Computed values

[LAK on r2SCAN geometries] SnO2 (P42/mnm) with a substitutional iodine concentration of 1.7×10²¹ cm⁻³ (3.12% of the oxygen positions), q = 0 dopants in a periodic supercell, undoped-host r2SCAN lattice parameters, site symmetry Cs, scalar-relativistic (remark: the same calculation in HSE06 missed its lab check; the host is distorted throughout the cell; another form is close in energy, and other methods may prefer it): theoretical change in the band gap (undoped host with as many electrons in jellium) = -0.004 eV, rise of the absorption edge (undoped host with as many electrons in jellium) = 1.777 eV, optical effective mass (undoped host with as many electrons in jellium) = 0.453 m_e, unscreened plasma energy (undoped host with as many electrons in jellium) = 2.29 eV
[TASK on r2SCAN geometries] Se-doped AlAs (F-43m, 3.4×10²⁰ cm⁻³, 1.56% of As sites substituted), neutral dopants arranged periodically, fixed undoped r2SCAN cell, without spin-orbit interaction (remark: the same calculation in HSE06 missed its lab check): theoretical change in the band gap (undoped host with as many electrons in jellium) = -0.028 eV, optical effective mass (undoped host with as many electrons in jellium) = 0.358 m_e, unscreened plasma energy (undoped host with as many electrons in jellium) = 1.15 eV
[LAK on r2SCAN geometries] heavily germanium-doped GaSb (F-43m, 1.1×10²¹ dopant atoms/cm³ on 6.25% of the antimony sites), non-SOC calculation, ordered array of charge-neutral dopants, undoped r2SCAN+rVV10 cell parameters (remark: the same calculation in HSE06 missed its lab check): theoretical change in the band gap (undoped host with as many holes in jellium) = -0.010 eV, rise of the absorption edge (undoped host with as many holes in jellium) = 0.694 eV, optical effective mass (undoped host with as many holes in jellium) = 0.356 m_e, unscreened plasma energy (undoped host with as many holes in jellium) = 2.06 eV
[TASK on r2SCAN geometries] In2O3 (Ia-3) doped on In sites at an atomic ratio P/(P + In) = 6.25% (1.9×10²¹ cm⁻³), charge-neutral periodic doping, site bonded to 6 oxygen atoms, cell fixed to the undoped r2SCAN lattice, dopant site symmetry 2, no spin-orbit interaction (remark: the same calculation in HSE06 missed its lab check; the host is distorted throughout the cell): theoretical change in the band gap (undoped host with as many electrons in jellium) = -0.197 eV, rise of the absorption edge (undoped host with as many electrons in jellium) = 2.093 eV, optical effective mass (undoped host with as many electrons in jellium) = 0.704 m_e, unscreened plasma energy (undoped host with as many electrons in jellium) = 2.73 eV